interstitial B transport along the Σ5 (310)[001] symmetric tilt grain boundary of CsCl-prototype RuAl | PBEsol (remark: not checked against measurements) | segregation energy from the same defect in bulk RuAl (negative if bound): -1.41 eV